* C-decorated (11-21)[1-100] symmetric tilt grain boundary in hcp Ru, 1.19 solute atoms/nm²: RPBE (remark: the same calculation in r2SCAN missed its lab check) impurity segregation energy at its preferred segregation site, relative to its preferred site in bulk ruthenium (negative if bound) -0.30 eV